BaSc(AsO4)2 (C2/m) | DFT-r2SCAN | n(Ba 5p) per atom summed over filled states: 5.9 | occupied Ba 5p band center relative to the Fermi level: -9.89 eV | n(Sc 3d) per atom summed over filled states: 1.1 | occupied Sc 3d band center relative to the Fermi level: -2.79 eV | n(As 4s) per atom summed over filled states: 0.5 | occupied As 4s band center relative to the Fermi level: -7.70 eV